DFT results

PBEsol on rescaled r²SCAN geometries run on Cu in Fm-3m, Al-Co pair (Al on Cu's site and Co on Cu's site), 108-site supercell, 4.38 Å apart, on lattice sites 4.37 Å apart, sharing 2 host neighbours (remark: the same calculation in r2SCAN missed its lab check on indium's pairs in Cu and Ag) finished: E_bind (> 0 attractive, < 0 repulsive) = 0.030 eV
PBEsol on rescaled r²SCAN geometries run on molybdenum in Im-3m, no. 229, Ni_Mo + C_i defect complex, supercell with 108 lattice sites (remark: not checked against measurements; the interaction reaches far, so further shells and periodic images may matter) finished: binding energy Eb in the most energetically favorable arrangement identified (positive values indicate attraction) = 1.162 eV
PBEsol on rescaled r²SCAN geometries run on ruthenium in P63/mmc, no. 194, pair of substitutional Ti and S atoms on the Ru sublattice, 2.60 Å pair in a 96-site cell, parent sites 2.71 Å apart, 2 host atoms common to both first shells (remark: the same calculation in r2SCAN missed its lab check on indium's pairs in Cu and Ag) finished: E_bind (> 0 attractive, < 0 repulsive) = 0.185 eV